{"formula": "reactant complex of the gas-phase ligand exchange W((CH3)3CN)2(N(CH3)2)2 + BH3 → WH((CH3)3CN)2(N(CH3)2) + BH2N(CH3)2", "case": "multiplicity = 1", "xc": "ωB97X-D3(BJ)", "separation of the boron and nitrogen atoms between which the reaction forms a bond [Å]": 1.56, "B-N Mayer bond order (bond formed by the reaction)": 0.87}
{"formula": "reactant complex of the gas-phase ligand exchange Cu(iPr-amd) + BCl3 → CuCl + BCl2N(C(CH3)(NCH(CH3)2))(CH(CH3)2)", "case": "singlet; iPr-amd: N,N'-diisopropylacetamidinate", "xc": "ωB97X-D3(BJ)", "separation of the boron and nitrogen atoms between which the reaction forms a bond [Å]": 3.30, "B-N Mayer bond order (bond formed by the reaction)": 0.06}
{"formula": "fourth intermediate in the aqueous cleavage of the B-N bond of B(NH2)2-NHB(NH2)2 (a cluster model of boron nitride) by acid hydrolysis with H3O⁺", "case": "3 further explicit waters, etchant at 1 mol/L, associative path; at this point: adduct", "xc": "B3LYP-D4/C-PCM", "d(B–N) for the bond to the leaving group [Å]": 1.602, "B–O bond distance (new bond) [Å]": 1.408, "angle between the newly formed bond and the leaving-group bond [°]": 107}